Calculated properties

(100) Zn2HgSeTe2 surface [No. 44], 8.6 Å thin film by PET-MAD-S 1.6 (machine-learned potential) -> surface energy σ 0.28 J m-2